Computed values

## AuCo₂Sn (P4/mmm), under biaxial strain of +1% in the (100) plane
PBEsol results
magnetic moment per atom: 0.3 μ_B/atom

## Al₃Ge₂Mn₃Si (Aem2)
r²SCAN results
E_f: -0.1 eV per atom

## Cu3AlTe4 (I-42m)
BEEF-vdW results
DOS within ~0.2 eV of EF: 0.625 states/eV per atom

## Hg₇S₂Te₅ (R3m), under 2 GPa pressure
BEEF-vdW results
cell volume per atom: 33 Å3/atom